Calculated properties

| Formula | Space group | Case | Method | Ionization energy I from DFT-HSE06 [eV] | Electron affinity χ calculated with HSE06 [eV] |
|---|---|---|---|---|---|
| CaSnN2 | Pna21 | (100) surface, against: water | HSE06, with the vacuum from r2SCAN | 4.90 | 2.43 |